First-principles data

When the reactant complex of the gas-phase reaction Hf(CH3O)3Cp + B(OH)(OSiH3)2 → Hf(OB(OSiH3)2)(CH3O)2Cp + CH3OH (singlet; second reactant: a molecular model of boron's hydroxyl; surface modeled: silica) is calculated with ωB97X-D3(BJ), the H-O distance (bond that the reaction forms) is 2.73 Å and the H-O Mayer bond order (bond that the reaction forms) is 0.00.